At the PBEsol level, a sheet of SnPbI6 (+2.4% in-plane biaxial strain) shows a mean nearest-neighbour distance of 2.916 Å, a thickness d from the bottommost to the topmost atom of 3.391 Å, a shortest Sn nearest-neighbour distance of 2.873 Å and a first-shell Sn bond distance (max.) of 2.879 Å. At the PBEsol level, PbSn4S5 (space group I4/mmm) (+1.5% biaxial strain in the (001) plane, other dimensions held) shows a mean nearest-neighbour distance of 2.849 Å, a shortest S nearest-neighbour distance of 2.823 Å and a first-shell S bond distance (max.) of 2.955 Å. At the PBE level, Na2YAuBr6 (space group Fm-3m) (on the lattice of Na2YAuCl6) shows a mean nearest-neighbour distance of 2.883 Å and a mean Br-site bond distance (CN = 2) of 2.663 Å. According to PBEsol, TiVHfN3 (space group P3m1, trigonal) (same cell size and shape as HfZrTiN3) has a mean nearest-neighbour distance of 2.195 Å and a mean V-site bond distance (CN = 6) of 2.183 Å. According to PBEsol, W2GaLiO8 (space group P2/c, monoclinic) ([001]–[010] shear strain: +1.5%) has a mean nearest-neighbour distance of 1.860 Å, a shortest Ga nearest-neighbour distance of 1.917 Å and a first-shell Ga bond distance (max.) of 2.107 Å. According to PBE, cubic TiEuO3 (uniaxial [110] strain of +2%, laterally clamped) has a mean nearest-neighbour distance of 2.134 Å, a shortest O nearest-neighbour distance of 1.964 Å and a first-shell O bond distance (max.) of 1.984 Å. At the PBE+D3(BJ) level, CdSnO2 (space group Pm) (on the lattice of MgSnO2) shows a mean nearest-neighbour distance of 2.100 Å and a mean Cd-site bond distance (CN = 4) of 2.269 Å. At the PBE level, a sheet of ordered Cd0.5Hg0.5Br2 shows a mean nearest-neighbour distance of 2.829 Å, a thickness d from the bottommost to the topmost atom of 3.169 Å, a unit-cell parameter a of 4.094 Å, a b-axis length of 7.108 Å and a mean Hg-site bond distance (CN = 6) of 2.866 Å.